According to rev-vdW-DF2//r2SCAN+rVV10, the reaction O-H* + Hf(NEtMe)4 → O-Hf(NEtMe)3* + HNEtMe (Hf(NEtMe)4 = tetrakis(ethylmethylamido)hafnium) at a full inhibitor layer of trimethoxy(propyl)silane (bound by Si(nPr)(OMe)3 + H* → SiC5H13O2* + CH4O; 2.8 per nm²), less one molecule per cell, on amorphous SiO2 with 4.1×10¹⁴ OH/cm² (A = 1.45 nm² per cell) (remark: not checked against measurements; from a constrained structure, not a true saddle; one patch of a glass that a learned potential made; the slab has a lower form) has a transition-state energy (relative to the separated reactants) of -0.80 eV. According to r2SCAN+rVV10, the reaction Hf(NMe2)4 → C8H23HfN4* + H* (by C-H scission; Hf(NMe2)4 = tetrakis(dimethylamido)hafnium) at a full inhibitor layer of isopropanol (bound by iPrOH → C3H7O* + ½ H2; 3.8 per nm²), less one molecule per cell, on clean ruthenium (0001) surface (A = 1.57 nm² per cell) (remark: not checked against measurements; the inhibitors move aside, over an unknown barrier) has a transition-state energy (relative to the separated reactants) of -0.47 eV, an activation barrier (from the adsorbed state) of 0.71 eV and a shift of the transition-state energy by the inhibitor (inhibited less uninhibited surface, each at its best site) of 3.11 eV. At the rev-vdW-DF2//r2SCAN+rVV10 level, the reaction [C4H10N]H* + Hf(NMe2)4 → [C4H10N]Hf(NMe2)3* + HNMe2 (Hf(NMe2)4 = tetrakis(dimethylamido)hafnium) at a full inhibitor layer of butylamine (bound by BuNH2 → C4H11N*; 1.7 per nm²), less one molecule per cell, on a-Si3N4 with 4.3 NH2/nm² and 4.3 NH/nm² (A = 1.16 nm² per cell) (remark: not checked against measurements; its edge-sharing tetrahedra may be unusually reactive; one patch of a glass that a learned potential made; the slab has a lower form) shows a transition-state energy (relative to the separated reactants) of -0.49 eV, an activation barrier (from the adsorbed state) of 0.70 eV, a reaction energy (from the separated reactants to the adsorbed products) of -1.22 eV and a reaction energy (from the separated reactants to the separated products) of 0.10 eV. At the r2SCAN+rVV10 level, the reaction O-H* + MoCp2H2 → O-MoH2(C5H5)* + CpH (MoCp2H2 = bis(cyclopentadienyl)dihydridomolybdenum) at a full inhibitor layer of aniline (bound by aniline + OH* → C6H6N* + H2O; 4.5 per nm²) on amorphous Al2O3 with 7.2×10¹⁴ OH/cm² (A = 1.11 nm² per cell) (remark: not checked against measurements; from a constrained structure, not a true saddle; one patch of a glass that a learned potential made; the slab has a lower form) shows a transition-state energy (relative to the separated reactants) of 7.30 eV, an activation barrier (from the adsorbed state) of 7.80 eV and a shift of the transition-state energy by the inhibitor (inhibited less uninhibited surface, each at its best site) of 6.69 eV. According to rev-vdW-DF2//r2SCAN+rVV10, the reaction LaCp3 → C15H14La* + H* (by C-H scission; LaCp3 = tris(cyclopentadienyl)lanthanum) on clean tungsten (110) surface (A = 1.13 nm² per cell) (remark: r2SCAN+rVV10 missed its lab check on barriers; crowded by its periodic images) has a transition-state energy (relative to the separated reactants) of -2.95 eV.